* Hf3Zr6N (space group Cmc21, #36), (010) facet, t_film = 8.4 Å: HSE03 (remark: doubtful: it includes the strain energy of another functional's geometry) E_surf 1.9 J/m^2
* HfFeP (space group Pnma), (100) surface, 12.4 Å film: r²SCAN E_surf 2.5 J/m^2
* Mg4Pd2Ag3 (space group P-3m1, #164), (10-10) facet, t_film = 7.8 Å: HSE (remark: doubtful: it includes the strain energy of another functional's geometry) E_surf 1.1 J/m^2
* Mg5Y (space group P4/mmm, #123), (101) facet, t_film = 6.7 Å: LDA E_surf 0.9 J/m^2
* MnFe3Ni2 (space group P4mm, #99), (110) facet, t_film = 4.0 Å: MEAM (force field) E_surf 1.9 J/m^2
* CeCuOS (space group P4/nmm, #129), (100) facet, t_film = 3.8 Å: HSE (remark: doubtful: it includes the strain energy of another functional's geometry) E_surf 0.7 J/m^2
* MgMnSi (space group P4/nmm, #129), (100) facet, t_film = 5.7 Å: BEEF-vdW (remark: doubtful: it includes the strain energy of another functional's geometry) E_surf 1.6 J/m^2
* SrNi2Ga2 (space group I4/mmm, #139), (100) facet, t_film = 12.4 Å: SevenNet-0 (machine-learned potential) E_surf 0.8 J/m^2
* Sc2Ru3In (space group Cmmm, #65), (100) facet, t_film = 6.6 Å: MS-B86bl (remark: doubtful: it includes the strain energy of another functional's geometry) E_surf 2.0 J/m^2
* CdZn2S2Te (space group P3m1), (11-20) surface, 8.1 Å film: HISS (remark: doubtful: it includes the strain energy of another functional's geometry) E_surf 0.3 J/m^2
* Al2GaPAs2 (space group Imm2, #44), (010) facet, t_film = 5.9 Å: GGA-PBEsol E_surf 0.9 J/m^2
* Fe2Co2Ge (space group R-3m), (0001) surface, 4.1 Å film: r²SCAN E_surf 2.5 J/m^2
* Nb3Ni5Sb5 (space group C2), (100) surface, 13.8 Å film: LDA (remark: doubtful: it includes the strain energy of another functional's geometry) E_surf 2.0 J/m^2
* Pd2In (space group C2/m, #12), (110) facet, t_film = 7.4 Å: BLYP (remark: doubtful: it includes the strain energy of another functional's geometry) E_surf 0.8 J/m^2
* Mg5Rh4Pd (space group P4/mmm, #123), (110) facet, t_film = 8.8 Å: PET-OMAD-S (machine-learned potential) E_surf 1.6 J/m^2
* LaTaN2O (space group Pmc21, #26), (110) facet, t_film = 9.9 Å: rev-vdW-DF2 (remark: doubtful: it includes the strain energy of another functional's geometry) E_surf 2.0 J/m^2